1. first intermediate in the cleavage of the Zr–O bond of the ZrO2 cluster model Zr(OH)3-OZr(OH)3 by H3PO4 in aqueous solution, 4 further explicit waters, etchant at 1 mol/L, a path on which the metal first binds the new group; at this point: with the bond whole and a new group other than water on the metal: B3LYP-D4/C-PCM Zr(central)–O(leaving) bond length 2.171 Å